Q: What does LAK on r²SCAN geometries give for an O atom (neighbours In at 2.04 Å (which has 5 O), In at 2.07 Å (5 O), In at 2.28 Å (7 O); 3.88 Å from the defect) at an O vacancy with one H 2.9 Å away (charge -1; as H on metal; the missing O was bonded to 1 In, 1 Ga and 2 Zn; the metals nearest to the vacant site are Ga at 1.7 Å, In at 1.9 Å, Zn at 2.2 Å, Zn at 2.3 Å and In at 3.6 Å) in amorphous In-Ga-Zn oxide (In:Ga:Zn = 3:2:1) (remark: such values missed their lab check; a learned potential made the glass; it may ionize in a larger cell; metals trap two of the electrons, and in HSE06 such forms are almost never as stable as charge +1)?
A: The ¹⁷O quadrupolar coupling constant C_Q is 5.30 MHz and the electric-field-gradient (EFG) asymmetry η is 0.39.

Task: estimate the DFT-PBEsol result for the solute element Sn at the (111)-oriented free surface of Co (space group Fm-3m) (unreconstructed vicinal (332) surface, close-packed B-type steps (triangular microfacet), terrace width 11.3 Å, Sn adatom in an fcc hollow site on the terrace, one per 7.3 Å of step length) (remark: converged only to about 0.04 eV).
Answer: work-function shift Δφ with respect to the clean surface -0.33 eV

Q: What does r²SCAN+rVV10 give for the reaction SnH4(g) → SnH3* + H* (dissociative adsorption; SnH3 goes to the Sn atom and H to the Ge atom) at the two atoms of one dimer (bare Ge and bare Sn) on 2×1-reconstructed Ge(001), otherwise H-terminated (periodic surface cell, 2.56 nm²)?
A: The zero-point vibrational energy (ZPVE) correction to the adsorption energy of the reactant before it reacts is 0.03 eV.

Q: What does PBEsol on HSE06 geometries give for the zirconium–carbon complex (Zr_Al–C_N) in AlN (charge +1, spin 1/2, about C3v symmetry, nucleus: Zr with 3 N at 2.04 Å and 1 C at 2.10 Å, part of the defect, 2.1 Å from the atom with the most spin) (remark: the isotropic part lacks core polarization)?
A: The axial hyperfine parameter b of ⁹¹Zr (defined by A∥ = a + 2b) is -22.1 MHz.

Q: What does TASK give for an Al vacancy near the interface of Si3N4 deposited on the polar faces of Al0.25Ga0.75N (5.8 Å deep in Al0.25Ga0.75N, measured from interface 1 (metal-polar (0001) face of Al0.25Ga0.75N against Si3N4), 4 N neighbours) (remark: one site in one model; shallow levels aren't counted; the defect moves or rebonds away from this site; a broken-symmetry spin state)?
A: The charge state with minimum formation energy at the Al0.25Ga0.75N VBM is 3 e and the stable charge q at the Al0.25Ga0.75N conduction-band edge Fermi level position is -3 e.

Task: estimate the RPBE + harmonic transition-state theory on rescaled r²SCAN geometries and vibrations result for carbon hopping between interstitial positions in B2Ta (space group P6/mmm) (slowest axis ∥ [001]) (remark: not checked against measurements; the real crystal is probably full of vacancies, unlike this ideal one; most of the impurity would be trapped at vacancies, so a measured diffusivity would be lower).
Answer: log₁₀ D (D in m²/s) at 100 °C -16.8, log₁₀ D (D in m²/s) at 400 °C -12.0, log₁₀ D (D in m²/s) at 800 °C -9.8, Arrhenius activation energy Ea of diffusion at 400 °C 0.79 eV and log10 of the diffusion pre-exponential factor D0 (m²/s) at 400 °C -6.1

Q: What does r²SCAN+rVV10 give for the band of the N-H stretch of hydrogen-bonded NH2 bonded to Si (one mode per cell) at the reacting site after the step N-HfCl2(NH2)* + NH3 → N-HfCl(NH2)2* + HCl (earlier: HfCl4 binds at N-H and loses Cl as HCl, then NH3 replaces the grafted group's Cl with NH2, releasing HCl) on β-Si3N4(0001) surface terminated with 6.0 NH2 and 6.0 NH per nm² (supercell cross-section 1.5 nm²) (remark: not checked against measurements; the product may have lower forms)?
A: The IR intensity per cell with the field normal to the surface is 28 km/mol.

Task: estimate the DD-PBE0 result for Cl on O's site in amorphous InGaZnO4 (cooled at 3 K/ps) (at an O site originally bonded to Zn at 2.02 Å, In at 2.07 Å, Zn at 2.10 Å, In at 2.12 Å) (remark: a learned potential made the glass; not checked against measurements; one site in one model; includes a lasting rearrangement of the glass).
Answer: Fermi level, counted upwards from the conduction band minimum, at which the ion takes two electrons and parts into a neutral O vacancy and a distant ion (charge +1) -0.02 eV